Computed values

Within HSE06+D3, Sn4GeS4Se6 (P3m1) (+2.4% uniaxial strain along [0001]) is found to have an average transverse strain of -0.079 %.
ordered Ga0.5Al0.5P0.5Sb0.5 (P3m1, trigonal) was studied in r²SCAN, where its elastic constant C44 equals 31.45 GPa, its ν_VRH equals 0.253, its Vickers hardness (empirical model) equals 5.791 GPa, its vL (polycrystal) equals 5.261 km s⁻¹, its vt (polycrystal) equals 3.026 km s⁻¹ and its elastic Debye temperature θD equals 343.5 K.
NaVF3 (Imma, orthorhombic) was studied in N12, where its average volume per atom equals 12 Å³ per atom.
PdSnSe4 (C2/m) (started as P-1) was studied in r2SCAN+rVV10, where its polycrystalline shear modulus in the Voigt-Reuss-Hill approximation equals 23.65 GPa, its E_Hill equals 60.25 GPa, its total energy with respect to the C2/m structure equals 0.00 meV per atom and its ν_VRH equals 0.274.
Within HSE06, γ-Si3N4 (Fd-3m) (+1.6% uniaxial strain along [110], other dimensions held) is found to have an average distance from each atom to its closest neighbor of 1.805 Å, a min. N–1NN distance of 1.771 Å and a longest N–X distance (X = first-shell neighbor) of 1.886 Å.
Pt5Co2Sn (I4/mmm, tetragonal) was studied in MS-B86bl, where its average DOS within approximately ±0.2 eV of the Fermi level equals 0.596 states/eV per atom, its spin polarization near the Fermi level equals -17.54 % and its largest local magnetic moment (spin contribution) equals 2.062 Bohr magnetons.
Within PBEsol, V7Ni (Im-3m, cubic) is found to have an average volume per atom of 13 Å³ per atom.
Within r²SCAN, CsBrF2 (R-3m, rhombohedral) (keeping the CsClF2 lattice) is found to have an average distance from each atom to its closest neighbor of 2.223 Å and an avg. NN distance at the Br site (2 neighbors) of 1.969 Å.
Pd7Sn3 (C2/m, monoclinic) (+3% (001) biaxial strain) was studied in PBEsol, where its calculated bandgap energy equals 0.0 eV.
ordered In0.25Al0.75Te (P6_3mc, hexagonal) was studied in rev-vdW-DF2, where its electron effective mass m* equals 0.33 m₀.
VPtS2Se2 (Pm, monoclinic) was studied in r2SCAN+SOC, where its net magnetic moment μ equals 0.2 Bohr magnetons per atom.
CoNi3GeSi3 (Pm) was studied in PET-OMat-S (machine-learned potential), where its compression modulus equals 165 GPa.
Fe7Co (Pmmm, orthorhombic) (keeping the Fe7Pt lattice) was studied in r²SCAN, where its calculated bandgap energy equals 0.0 eV.
TaVSi2As2 (P4mm, tetragonal) was studied in LDA, where its formation energy from the elements equals -0.6 eV/atom.
Pd3SeS5 (R3, rhombohedral) was studied in HSE06+D3(BJ) (remark: doubtful: it includes the strain energy of another functional's geometry), where its formation energy from the elements equals -0.3 eV/atom.
Within PET-OMAD-S+D3(BJ) (machine-learned potential), Cu2AlBSe4 (I-4) is found to have a lowest optical-branch frequency at the BZ center (negative for an imaginary mode) of 61.10 1/cm.